InS, two-dimensional (2D) nanosheet, parallel bilayer, S-on-In stacking / PBE+D3(BJ) / electron affinity: 4.70 eV
MoTe2, sheet, two layers, parallel, Te over Te / rev-vdW-DF2 / electron affinity: 4.01 eV
MgCl2, sheet / PBE+D4 / electron affinity: 2.14 eV
SnBiSbTe₄, two-dimensional (2D) nanosheet / HSE06@PBE (remark: doubtful) / electron affinity: 4.11 eV
MnS₂, two-dimensional (2D) nanosheet, 2L, θ = 180°, S atop S / DFT (r2SCAN) / electron affinity: 5.57 eV
InGaSSe, two-dimensional (2D) nanosheet / DFT (LDA) (remark: doubtful) / electron affinity: 4.39 eV
WSSe, two-dimensional (2D) nanosheet, 2L, θ = 0°, S-over-hollow registry / vdW-DF-cx (remark: doubtful) / electron affinity: 3.41 eV
Cd₂AsI, two-dimensional (2D) nanosheet, parallel bilayer, I-on-As stacking / revPBE+D3(BJ)+SOC (remark: doubtful) / electron affinity: 3.80 eV